Computed values

formula & space group & system & functional & remark & result \\
\hline
copper interstitial in amorphous Ta$_{40}$W$_{35}$Si$_{25}$ & - & largest-void insertion with ionic relaxation, mean of the per-site values & PBEsol on r2SCAN geometries & not checked against measurements; a learned potential made the glass; the glass settled further at some sites & solution energy relative to bulk Cu 0.33 eV \\
tetragonal Al$_3$Ru$_2$ & I4/mmm, no. 139 & O in an interstitial position, O at its most stable position, relative to O$_2$ gas & r2SCAN+rVV10 on rescaled r2SCAN geometries & not checked against measurements & heat of solution without zero-point correction -1.26 eV; E$_{sol}$ incl. r2SCAN ZPE -1.22 eV \\
molybdenum interstitial in amorphous Ta$_2$O$_5$ & - & +3 charge state, Fermi level at the middle of the gap, averaged over supercells using the most stable site in each & PBEsol on r2SCAN geometries & not checked against measurements; a learned potential made the glass & solution energy relative to bulk Mo -0.11 eV; formation energy with μ_Mo set to the energy of an isolated Mo atom -7.23 eV \\
hexagonal tungsten carbide & P$\bar{6}$m2, no. 187 & Ru on the W site, rich conditions defined by equilibrium with the elemental solids or by vacancy formation energies falling to zero, other intermetallic or compound phases disregarded & RPBE on r2SCAN geometries & not checked against measurements & Ru impurity formation energy in the W-rich limit, referenced to bulk Ru 1.15 eV; Ru impurity formation energy in the C-rich limit, referenced to bulk Ru 0.75 eV \\
tetragonal molybdenum disilicide & I4/mmm, no. 139 & Pt on the Si site, rich conditions defined by equilibrium with the elemental solids or by vacancy formation energies falling to zero, other intermetallic or compound phases disregarded & RPBE on r2SCAN geometries & not checked against measurements; may not be converged with the cell's size & Pt impurity formation energy in the Mo-rich limit, referenced to bulk Pt 1.36 eV; Pt impurity formation energy in the Si-rich limit, referenced to bulk Pt 2.05 eV \\
hexagonal pentatitanium trisilicide & P6$_3$/mcm, no. 193 & Zn on the Ti site, energetically preferred inequivalent site, rich-limit μ set by the bulk elements or by vacancies forming spontaneously, secondary compounds excluded & optB86b-vdW on r2SCAN geometries & not checked against measurements & Zn impurity formation energy in the Ti-rich limit, referenced to bulk Zn 1.77 eV; Zn impurity formation energy in the Si-rich limit, referenced to bulk Zn 0.53 eV \\
rubidium interstitial in amorphous Al$_2$O$_3$ & - & +1 charge state, Fermi level at the middle of the gap, averaged over supercells using the most stable site in each & HSE06 on r2SCAN geometries & not checked against measurements; a learned potential made the glass & formation energy with μ_Rb set to the energy of an isolated Rb atom -1.40 eV \\
cubic titanium nitride & Fm$\bar{3}$m, no. 225 & one F atom captured by the Ti monovacancy, 3 Ti and 4 N around the F atom, energy to form the vacancy counted, F$_2$ gas as the F source, removed Ti placed in a pure Ti reservoir & r2SCAN+rVV10 on rescaled r2SCAN geometries & not checked against measurements & heat of solution without zero-point correction 3.53 eV; E$_{sol}$ incl. r2SCAN ZPE 3.57 eV \\